Computed values

r2SCAN+U gives RaCaCu2O4 [P4/mmm] a ρ of 6.89 g cm⁻³ and an energy relative to competing phases of 51 meV atom⁻¹.
r2SCAN predicts that V4W5Mo2 intermetallic [C2/m, monoclinic] has a net magnetization of 0.00 μB/atom.
PBEsol, with independent particles gives antiperovskite Er3TlC [Pm-3m, cubic] (gap: HSE06, wavelength: 365, period: 100, width: 30, height: 150) a real part of the film's complex refractive index at 365 nm of 2.52 and a thin-film extinction coefficient (k) at λ = 365 nm of 2.68.
r2SCAN gives ZnSnSbP [I212121, orthorhombic] a ρ of 5.22 g cm⁻³ and a crystal binding energy relative to isolated atoms of 2.80 eV atom⁻¹.
HSE06 gives SrGe(BO3)2 [R-3, rhombohedral] a calculated minimum direct energy gap of 6.87 eV, a calculated E_g^SOC of 6.51 eV, a ρ of 4.26 g cm⁻³ and an energy relative to competing phases of 26 meV atom⁻¹.
r2SCAN predicts that TlNbO4 (thallium niobium oxide) [C2/c, monoclinic] has a modulus of rigidity of 40 GPa and a Young's modulus (Y) of 108 GPa.
r2SCAN predicts that NbNi2Al5 intermetallic [I4/mmm, tetragonal] has a r2SCAN square-wire resistivity ρ (w = 8 nm, T = 300 K, any SOC correction included) of 26.7 μΩ-cm, a Drude scattering time τ at 300 K of 17.3 fs, a ρ_ph(77 K) from Ziman's formula (r2SCAN, with any SOC correction) of 1.84 μΩ-cm, a plasma energy ħω_p (r2SCAN) of 4.11 eV, a d ln ρ_e-ph/dT at T = 300 K (r2SCAN, SOC-corrected where applicable) of 0.389 % per K and a resistivity anisotropy ρ_max/ρ_min (r2SCAN, with any spin-orbit correction) of 2.31.
r2SCAN+U predicts that Y2FeSbO7 [Imma, orthorhombic] has a formation energy from the elements of -2.80 eV atom⁻¹.
r2SCAN gives ScTiO (scandium titanium oxide) [P4/nmm, tetragonal] a site magnetic moment (max.) of 0.59 Bohr magnetons, a spontaneous magnetization of 0.00 T, a magnitude of the spin polarization at the Fermi level of 0.00 % and an E(lowest non-FM order) − E(FM) of -32 meV per magnetic atom.
r2SCAN predicts that Sr2GaIrO6 (strontium gallium iridium oxide) [C2/m, monoclinic] (remark: the magnetic order is undecided) has a site magnetic moment (max.) of 0.81 Bohr magnetons, a spontaneous magnetization of 0.20 T, a magnitude of the spin polarization at the Fermi level of 100 % and an E(lowest non-FM order) − E(FM) of 0.0 meV per magnetic atom.
HSE06 gives Sr2Hf7O16 (strontium hafnium oxide) [R-3, rhombohedral] a calculated minimum direct energy gap of 6.35 eV.
r2SCAN predicts that the (150) face of Ni4GaGe3 (nickel gallium germanide) [Pmc21, orthorhombic] (spin-restricted) has a surface energy σ of 1.36 J m⁻².
Meep, on r2SCAN with the gap of HSE06 predicts that YWB4 (yttrium tungsten boride) [Pbam, orthorhombic] has an extinction ratio of the wire grid at 365 nm of 35.4 dB and a WGP transmittance at 365 nm of 64 %.
r2SCAN gives ordered GaTe0.5S0.5 [P3m1, trigonal] a calculated Kane energy E_P of the lowest direct interband transition of 1.10 eV.
HSE06, on the structure from r2SCAN gives X1-Gd2SiO5 a high-frequency relative permittivity of 3.47.
r2SCAN gives orthorhombic SnWO4 a lattice thermal conductivity along the most conductive direction at 300 K (BTE, r2SCAN) of 1.90 W/(m K).
r2SCAN predicts that CuAu6Zn2 intermetallic [P42/mnm, tetragonal] has a V/N of 16.0 Å³/atom.
r2SCAN+rVV10 gives Sr7Au5 [C2/m] a smallest principal plasma frequency of 2.28 eV, a ħω_p (largest principal component) of 2.56 eV, an intraband plasma frequency for a-axis polarisation of 2.47 eV, a plasma frequency along the b axis of 2.28 eV, a ħω_p,c of 2.55 eV and a r.m.s. velocity on the Fermi surface of 3.97 10⁵ m/s.
G₀W₀@r2SCAN predicts that Ba3Ga4O9 (barium gallium oxide) [P-1, triclinic] has a calculated minimum direct G0W0 band gap without excitonic effects of 5.53 eV.
r2SCAN+rVV10 gives YCuTe2 (yttrium copper telluride) [P2/m, monoclinic] a bulk modulus K of 50 GPa.
r2SCAN predicts that LuMn4Al8 intermetallic [I4/mmm, tetragonal] has a site magnetic moment (max.) of 2.67 Bohr magnetons, a spontaneous magnetization of 0.00 T, a magnitude of the spin polarization at the Fermi level of 0.00 % and an E(lowest non-FM order) − E(FM) of -31 meV per magnetic atom.
r2SCAN+rVV10 predicts that La3GaTe6 (lanthanum gallium telluride) [Cmc21, orthorhombic] has a formation energy from the elements of -1.47 eV atom⁻¹.
r2SCAN+rVV10 predicts that the (11-23) surface of Cd4TeS3 [R3m] has a surface energy σ of 0.56 J m⁻².
rev-vdW-DF2 gives NaMgSb (sodium magnesium antimonide) [P4/nmm, tetragonal] a formation energy from the elements of -0.54 eV atom⁻¹.
r2SCAN predicts that Sc3AgO [P4/mbm] (no spin) has a formation energy from the elements of -1.44 eV atom⁻¹.
derived from AMSET without the carriers' screening of phonons (r2SCAN's bands fitted to HSE06's, with spin-orbit coupling), and from the phonons' Boltzmann equation (r2SCAN+rVV10) predicts that CdTe (cadmium telluride) has a dimensionless figure of merit at 600 K, optimised over electron concentration, with the phonon thermal conductivity scaled from 300 K of 0.116.
Boltzmann equation in PBEsol gives olivine-type CaMnSiO4 (temperature: 300) (remark: without scattering by spins) a mean κ_L at 300 K (BTE, PBEsol) of 2.98 W/(m K), a smallest principal value of the PBEsol BTE lattice thermal conductivity tensor at 300 K of 2.51 W/(m K) and a ratio of highest to lowest directional lattice thermal conductivity at 300 K from the Boltzmann transport equation with PBEsol of 1.31.
HSE06 gives ZnGa2TeS3 [P2/m, monoclinic] a calculated band gap E_g of 1.32 eV.
r2SCANh gives SrW2O6 (strontium tungsten oxide) [Pnma, orthorhombic] a ρ of 7.81 g cm⁻³ and an energy relative to competing phases of 82 meV atom⁻¹.
r2SCAN gives the (120) face of Mo2BeB (molybdenum beryllium boride) [Amm2, orthorhombic] a surface energy σ of 3.63 J m⁻².
HSE06 predicts that CaGe(PO4)2 [C2/c, monoclinic] has a calculated minimum direct energy gap of 6.62 eV and a calculated E_g^SOC of 6.41 eV.
r2SCAN+rVV10 predicts that layered monoclinic GeS2(001) has a surface energy σ of 0.10 J m⁻².